First-principles data

Task: estimate the PET-OMAD-S (machine-learned potential) result for GaBN2 (R3m).
Answer: C44 137.3 GPa, Hill-averaged Poisson ratio 0.264, estimated Vickers hardness (empirical correlation) 20.50 GPa, longitudinal sound speed in the polycrystalline material 8.973 km s⁻¹, transverse wave speed cT in a polycrystalline solid 5.081 km s⁻¹ and elastic Debye temperature θD 822.0 K

Task: estimate the MACE-MPA-0 (machine-learned potential) result for InGaSe3 (P63/mmc).
Answer: C44 19.32 GPa

Task: estimate the PET-OMAD-S (machine-learned potential) result for TaW2CN2 (P-6m2).
Answer: C44 207.0 GPa, Hill-averaged Poisson ratio 0.259, longitudinal sound speed in the polycrystalline material 6.358 km s⁻¹, transverse wave speed cT in a polycrystalline solid 3.627 km s⁻¹ and elastic Debye temperature θD 550.9 K

Task: estimate the DFT-PBEsol result for LiAgPbN2 (P-4m2).
Answer: C44 28.82 GPa, Hill-averaged Poisson ratio 0.320, longitudinal sound speed in the polycrystalline material 4.087 km s⁻¹, transverse wave speed cT in a polycrystalline solid 2.105 km s⁻¹ and elastic Debye temperature θD 285.9 K

Task: estimate the PET-OMat-S (machine-learned potential) result for Zn6SSe4Te (P3m1).
Answer: C44 23.20 GPa, Hill-averaged Poisson ratio 0.288, longitudinal sound speed in the polycrystalline material 4.232 km s⁻¹, transverse wave speed cT in a polycrystalline solid 2.309 km s⁻¹ and elastic Debye temperature θD 265.9 K

Task: estimate the MACE-MPA-0 (machine-learned potential) result for ZrMoCN (P3m1).
Answer: C44 82.37 GPa, Hill-averaged Poisson ratio 0.314, longitudinal sound speed in the polycrystalline material 6.966 km s⁻¹, transverse wave speed cT in a polycrystalline solid 3.626 km s⁻¹ and elastic Debye temperature θD 532.8 K

Task: estimate the SevenNet-l3i5 (machine-learned potential) result for Li2AuAgZn2 (P-6m2).
Answer: C44 5.24 GPa, Hill-averaged Poisson ratio 0.413, longitudinal sound speed in the polycrystalline material 3.240 km s⁻¹, transverse wave speed cT in a polycrystalline solid 1.246 km s⁻¹ and elastic Debye temperature θD 166.4 K

Q: What does GFN1-xTB (tight binding) give for WZ InP?
A: The C44 is 20.45 GPa.